Calculations on Ca₂Pt₃Si (No. 194) with r2SCAN yield an average Bader volume of Ca of 12.4 Å^3, an average Bader volume of Pt of 22.7 Å^3 and an average Bader volume of Si of 14.4 Å^3.